First-principles data

tetragonal MoGeSi (#107), (110) facet, 11.4 Å film / WC / work function: 4.3 eV
CdZnTe2 (P3m1) / PBE / calculated maximum gap around the Fermi energy: 0.618 eV / calculated HOMO-LUMO gap: 0.618 eV
monoclinic Sn2S3Se (#8), isolated sheet, 2 layers / optB86b-vdW (remark: doubtful) / electron affinity χ: 5.3 eV
tetragonal Mo4FeCoB4 (#83), Ga replacing B (Ga_{B}), 25% Ga / PBE / density of states within about 0.4 eV of the Fermi energy: 0.697 states/eV per atom / degree of spin polarisation around EF: -12.25 % / total magnetic moment per cell: 2.149 μB / maximum site-projected spin moment: 1.909 μB
rhombohedral TiTaC2 (#166), (11-20) facet, 6.2 Å film / PBEsol / work function: 4.1 eV
monoclinic Nb3Mo4 (#12), (001) facet, 21.3 Å film / PBE+rVV10L / density of states within about 0.2 eV of the Fermi energy: 0.732 states/eV per atom
tetragonal ZnS (#136), (001) facet, 11.4 Å film / r2SCAN / avg. NN distance rNN: 2.269 Å / slab thickness between the outermost nuclei: 9.871 Å / separation of the closest pair of atoms: 2.234 Å
tetragonal Ag6InSn (#123), Hg replacing In (Hg_{In}), 1 in 4 / AM05 / density of states within about 0.4 eV of the Fermi energy: 0.306 states/eV per atom
hexagonal NbWS2Se2 (#187), Sb replacing W (Sb_{W}), 25% Sb / LDA (remark: doubtful) / density of states within about 0.4 eV of the Fermi energy: 0.544 states/eV per atom
orthorhombic Th2Al5Pt (#38) / PBEsol (remark: doubtful: the cell and its end members may not have kept one structure) / excess enthalpy over a mechanical mixture of P63/mmc ThPt3 and P63/mmc ThAl3: -77.05 meV/atom
rhombohedral GeSi7 (#146), As replacing Si (As_{Si}) (site 1 of 3), under -1.5% of biaxial strain in the (0001) plane ({111} on the underlying cubic axes), 1 in 28 / PBE / density of states within about 0.4 eV of the Fermi energy: 0.186 states/eV per atom
β-MgCl2 (P-3m1), sheet, 1 layer / rev-vdW-DF2 / avg. NN distance rNN: 2.507 Å / vertical height h between the lowest and highest atoms: 2.754 Å / cell parameter a: 3.629 Å